Calculated properties

formula	symmetry	theory	remark	highest optical phonon frequency at Γ [cm⁻¹]
NaRhSe2	R3m	PET-MAD-S 1.6+D3(BJ) (machine-learned potential)	without LO-TO splitting	256
InGaBP3	P63mc	PET-OMAD-S (machine-learned potential)	without LO-TO splitting	687